First-principles data

## Os (#194), vanadium diffusion via vacancies, occupying the Os lattice site, associated with a missing Os atom
RPBE on r2SCAN geometries results
remark: not checked against measurements
migration energy in the (001) plane: 2.90 eV
upper bound on the barrier to 3D long-range migration, Em: 2.97 eV
highest saddle-point energy for solute jumps, relative to the most stable solute–vacancy pair: 1.53 eV
vacancy–solute binding energy, positive for attraction: -0.03 eV

## diffusion of the pair of substitutional Al and a vacancy on Ti sites in bulk C54 TiSi2
GGA-PBEsol results
remark: not checked against measurements
energy barrier for migration: 4.23 eV

## HfB2 (P6/mmm), Rh migration by the interstitial mechanism
r²SCAN results
remark: not checked against measurements
migration energy in the (001) plane: 3.02 eV
upper bound on the barrier to 3D long-range migration, Em: 3.64 eV
relative energy of the true interstitial configuration, referenced to the most stable configuration with the atom on a host site: 2.68 eV
activation energy for migration as a true interstitial, with no stop on a host atom's site: 0.33 eV

## diffusion of the interstitial C along the coincidence interface of tetragonal MoSi2(110) with Ti-terminated TiN(111), 4:9 coincidence cell, rotation angle 0.1°, TiN strained by 0.9% and 0.6%
GGA-PBEsol results
remark: the same calculation in r2SCAN missed its lab check; an idealized interface
diffusion barrier along [1̄11]: 2.09 eV
Ea for in-plane migration perpendicular to [1̄11]: 2.09 eV
lowest-direction migration energy relative to bulk: 1.69 eV
migration barrier in the easiest direction minus the bulk's, plus the segregation energy: -1.77 eV

## rutile SnO₂ (#136), interstitial Mn (Mnᵢ) diffusion, path: the lowest for long-range travel along one line, charge +2
r²SCAN results
remark: not checked against measurements
diffusion energy barrier: 0.22 eV
migration volume (positive if pressure raises the barrier): -0.3 Å^3

## diffusion of the Cu vacancy in bulk θ-CuAl2
RPBE results
remark: the same calculation in r2SCAN missed its lab check
energy barrier for migration: 0.66 eV

## diffusion of the pair of substitutional Cu and a vacancy on Al sites in bulk CsCl-type IrAl
r²SCAN results
remark: not checked against measurements
energy barrier for migration: 2.61 eV

## N1 Ta1 (#189), Zn diffusion via vacancies, occupying the Ta lattice site, associated with a missing Ta atom
r²SCAN results
remark: not checked against measurements; activation energies built on it missed their lab check
migration energy in the (001) plane: 3.86 eV
upper bound on the barrier to 3D long-range migration, Em: 4.86 eV
highest saddle-point energy for solute jumps, relative to the most stable solute–vacancy pair: 3.86 eV

## Ru1 Ti1 (#221), Ta diffusion via vacancies, occupying the Ti lattice site, associated with a missing Ti atom
optB86b-vdW on r2SCAN geometries results
remark: not checked against measurements; activation energies built on it missed their lab check
migration barrier in all three dimensions: 3.30 eV
highest saddle-point energy for solute jumps, relative to the most stable solute–vacancy pair: 3.30 eV

## V2AlC (P63/mmc), Fe migration by the vacancy mechanism, on Al's site, paired with a vacancy of Al
r²SCAN results
remark: not checked against measurements; activation energies built on it missed their lab check
migration energy in the (001) plane: 0.97 eV
highest saddle-point energy for solute jumps, relative to the most stable solute–vacancy pair: 0.97 eV

## C1 Ta2 (#164), Re diffusion via vacancies, occupying the Ta lattice site, associated with a missing Ta atom
r²SCAN results
remark: not checked against measurements; a structure wasn't relaxed in its final electronic state; activation energies built on it missed their lab check
migration energy in the (001) plane: 3.85 eV
upper bound on the barrier to 3D long-range migration, Em: 4.25 eV
highest saddle-point energy for solute jumps, relative to the most stable solute–vacancy pair: 3.85 eV

## Ni2 Si1 (#62), Mn diffusion via vacancies, Ni-site species + V_Ni pair, cell setting with b < a < c
r²SCAN results
remark: not checked against measurements; activation energies built on it missed their lab check
diffusion barrier along [010]: 1.49 eV
upper estimate of the hopping barrier for two-dimensional migration within the (100) plane: 1.55 eV
upper bound on the barrier to 3D long-range migration, Em: 1.70 eV
highest saddle-point energy for solute jumps, relative to the most stable solute–vacancy pair: 1.49 eV

## Ni1 Si2 (#225), Ir diffusion via vacancies, begun from Ir on an Si site and an Si vacancy, lowest pair configuration with Ir relocated to an Ni site
PBEsol on r2SCAN geometries results
remark: not checked against measurements; an upper bound; activation energies built on it missed their lab check
migration barrier in all three dimensions: 1.40 eV
highest saddle-point energy for solute jumps, relative to the most stable solute–vacancy pair: 0.65 eV

## diffusion of the pair of substitutional S and a vacancy on Sc sites along the Σ5 (210)[001] symmetric tilt grain boundary in L12 Al3Sc
GGA-PBEsol results
remark: not checked against measurements; a path might leave an antisite behind; a lower path may exist
diffusion barrier along [12̄0]: 2.01 eV

## Si2 Ta1 (#180), Ga diffusion via vacancies, occupying the Si lattice site, associated with a missing Si atom
r²SCAN results
remark: not checked against measurements; activation energies built on it missed their lab check
migration energy in the (001) plane: 0.74 eV
upper bound on the barrier to 3D long-range migration, Em: 0.96 eV
highest saddle-point energy for solute jumps, relative to the most stable solute–vacancy pair: 0.56 eV

## Mo3 Si1 (#223), interstitial Sb (Sbᵢ) diffusion
r²SCAN results
remark: not checked against measurements
migration barrier in all three dimensions: 3.15 eV
solution energy at the highest saddle point, relative to bulk Sb: 10.98 eV
relative energy of the true interstitial configuration, referenced to the most stable configuration with the atom on a host site: 2.03 eV
activation energy for migration as a true interstitial, with no stop on a host atom's site: 1.12 eV